DFT results

1. Fe2Se3 (Cmcm, No. 63): r²SCAN largest atomic moment 3.12 μB, magnetisation 0.00 T, lead of parallel spins over the best other order -449 meV per magnetic atom
2. KLi2MnS4 (I-42m): PBE largest atomic moment 1.66 μB, magnetisation 0.00 T, lead of parallel spins over the best other order -8.4 meV per magnetic atom
3. Mn5Co2GaC (I4mm, No. 107): r²SCAN largest atomic moment 3.65 μB, magnetisation 0.63 T, size of the spin polarisation at Fermi level 39 %, lead of parallel spins over the best other order -50.6 meV per magnetic atom
4. NiVOF5 (P1, No. 1): r2SCAN+U+rVV10 largest atomic moment 1.72 μB, magnetisation 0.00 T, lead of parallel spins over the best other order -3.1 meV per magnetic atom
5. YCrTeO6 (P-31c, No. 163): r2SCAN+U largest atomic moment 2.42 μB, magnetisation 0.00 T, lead of parallel spins over the best other order -5 meV per magnetic atom
6. Mn3FeSb4 (P-3m1, No. 164): PBE largest atomic moment 3.06 μB, magnetisation 0.72 T, size of the spin polarisation at Fermi level 5 %, lead of parallel spins over the best other order 4 meV per magnetic atom
7. ZrSeCl (P-1, No. 2): r2SCAN+rVV10 largest atomic moment 0.24 μB, magnetisation 0.00 T, size of the spin polarisation at Fermi level 0.0 %, lead of parallel spins over the best other order -14 meV per magnetic atom
8. La2MnRuO6 (P21/c): r²SCAN (remark: the magnetic order is undecided) largest atomic moment 3.31 μB, magnetisation 0.28 T, size of the spin polarisation at Fermi level 100 %, lead of parallel spins over the best other order -12 meV per magnetic atom
9. CoVAsO6 (P42nm, No. 102): PBE largest atomic moment 0.68 μB, magnetisation 0.00 T, lead of parallel spins over the best other order -9 meV per magnetic atom
10. CsAgCuF6 (C2/c): r²SCAN largest atomic moment 1.11 μB, magnetisation 0.00 T
11. KMoO3 (Pm-3m, No. 221): r2SCAN+U (remark: the magnetic order is undecided) largest atomic moment 0.68 μB, magnetisation 0.19 T, size of the spin polarisation at Fermi level 94 %, lead of parallel spins over the best other order 3 meV per magnetic atom
12. Bi2Mn2Te5 (P-3m1, No. 164): r²SCAN largest atomic moment 4.47 μB, magnetisation 0.00 T, lead of parallel spins over the best other order -15 meV per magnetic atom
13. Co3AsO8 (C2/m, No. 12): r2SCAN+U largest atomic moment 1.03 μB, magnetisation 0.00 T, lead of parallel spins over the best other order -5 meV per magnetic atom
14. NaFe2GeN (Cmcm): r²SCAN largest atomic moment 2.17 μB, magnetisation 0.00 T, size of the spin polarisation at Fermi level 0.0 %, lead of parallel spins over the best other order -232 meV per magnetic atom
15. Cs2NbVBr6 (P-3m1, No. 164): r2SCAN+U largest atomic moment 2.63 μB, magnetisation 0.21 T
16. CaSm3C (Pm-3m): r²SCAN (remark: 4f moments left out) largest atomic moment 0.13 μB, magnetisation 0.08 T, size of the spin polarisation at Fermi level 43 %
17. CsKFe2O4 (I-4, No. 82): r²SCAN largest atomic moment 3.49 μB, magnetisation 0.00 T, lead of parallel spins over the best other order -468 meV per magnetic atom
18. Ca3MnS4 (R-3m, No. 166): r²SCAN largest atomic moment 4.46 μB, magnetisation 0.00 T, lead of parallel spins over the best other order -3 meV per magnetic atom
19. Co8H (Fm-3m): r²SCAN largest atomic moment 2.05 μB, magnetisation 1.90 T, size of the spin polarisation at Fermi level 67 %, lead of parallel spins over the best other order 108 meV per magnetic atom
20. Fe3Rh (R-3m, No. 166): r²SCAN largest atomic moment 3.02 μB, magnetisation 2.21 T, size of the spin polarisation at Fermi level 25 %, lead of parallel spins over the best other order 158 meV per magnetic atom [experiment: Fe0.75Rh0.25 (alloy): saturation moment per atom 2.39 μB (0 K)]
21. LiMn3Pt (P212121, No. 19): r²SCAN largest atomic moment 4.00 μB, magnetisation 0.00 T, size of the spin polarisation at Fermi level 0.0 %, lead of parallel spins over the best other order -184.9 meV per magnetic atom
22. BaAgPdRuO5 (Pmmm): r²SCAN largest atomic moment 1.35 μB, magnetisation 0.00 T, size of the spin polarisation at Fermi level 0.0 %, lead of parallel spins over the best other order -26.8 meV per magnetic atom
23. K4NaAs2 (R-3m): r2SCAN+rVV10 (remark: the magnetic order is undecided) largest atomic moment 0.26 μB, magnetisation 0.04 T, size of the spin polarisation at Fermi level 100 %, lead of parallel spins over the best other order 1 meV per magnetic atom
24. Mn2Cr5O12 (P-1, No. 2): r2SCAN+U (remark: the magnetic order is undecided) largest atomic moment 2.80 μB, magnetisation 1.07 T, size of the spin polarisation at Fermi level 100 %, lead of parallel spins over the best other order -5 meV per magnetic atom
25. Mn3FeGaSe6 (P63, No. 173): r²SCAN largest atomic moment 4.20 μB, magnetisation 0.00 T, lead of parallel spins over the best other order -186.5 meV per magnetic atom
26. TlMn2F5 (Cmmm, No. 65): r2SCAN+U largest atomic moment 4.21 μB, magnetisation 0.00 T, lead of parallel spins over the best other order -20 meV per magnetic atom
27. CdNiCrO4 (Imma, No. 74): r²SCAN largest atomic moment 2.17 μB, magnetisation 0.60 T, size of the spin polarisation at Fermi level 100 %, lead of parallel spins over the best other order 9 meV per magnetic atom
28. Cu2CrO4 (I41/amd, No. 141): r²SCAN largest atomic moment 1.06 μB, magnetisation 0.00 T, size of the spin polarisation at Fermi level 100 %
29. UPtAs (P63/mmc, No. 194): r²SCAN largest atomic moment 2.61 μB, magnetisation 0.55 T, size of the spin polarisation at Fermi level 85 %, lead of parallel spins over the best other order 7.4 meV per magnetic atom
30. Ba4MnO5 (Cmcm): r2SCAN+U largest atomic moment 3.65 μB, magnetisation 0.00 T, lead of parallel spins over the best other order -186 meV per magnetic atom
31. MgCr2Se4 (Fd-3m, No. 227): r²SCAN largest atomic moment 2.95 μB, magnetisation 0.45 T
32. Al2VO3(OH)3 (Pmn21, No. 31): r2SCAN+U+rVV10 largest atomic moment 1.51 μB, magnetisation 0.00 T, lead of parallel spins over the best other order -1 meV per magnetic atom